First-principles data

scandium trialuminide (Al3Sc) [Pm-3m, cubic], one He atom captured by the Sc monovacancy, He adjacent to 12 Al | r²SCAN | shortest He-Al distance: 2.84 Å | distance of He from the nearest ideal Sc site (a vacated one): 0.00 Å